rutile VO₂ (P4₂/mnm, tetragonal), +2.25% [110]/[001] shear strain; PBEsol+U; net spin moment 0.33 μB/atom
Mn2Ru3Zn (P-3m1); DFT (PBEsol); net spin moment 0.76 μB/atom
RuTl₂Cl₂Br₄ (C2/m, monoclinic); N12; net spin moment 0.22 μB/atom
Fe5SbAs3 (Imm2), +4.5% shear strain between [001] and [100]; DFT (PBEsol); net spin moment 0.76 μB/atom
Mg₃CuO₄ (R-3m, rhombohedral); PBEsol+SOC; net spin moment 0.12 μB/atom
Nb₂CrHfC₄ (C2/m, monoclinic), cell parameters taken from TiCrNb₂C₄; DFT (PBEsol); net spin moment 0.19 μB/atom
cubic VCaO₃ (Pm-3m, cubic); r2SCAN+rVV10 (remark: doubtful: the smearing may have much effect on the result); net spin moment 0.19 μB/atom
GaIn₅Co₈Cr₂ (I4/mmm, tetragonal); DFT (PBEsol); net spin moment 0.46 μB/atom